Simulation summary

[r²SCAN+rVV10//rev-vdW-DF2] Ir(MeCp) adsorbed on Ir(111) precovered with 3.7 N per nm², 1.61 nm² cell (remark: the same calculation in rev-vdW-DF2 missed its lab check on clean surfaces): reaction energy of formation from solid iridium, gaseous CH4 and gaseous H2 = 5.85 eV
[rev-vdW-DF2] RhO(EtCp) adsorbed on Rh(100) (remark: this method missed its lab check; a bond is so stretched that an adsorbate may be little more than its pieces): reaction energy to form it from solid rhodium and gaseous CH4, H2O and H2 = 5.63 eV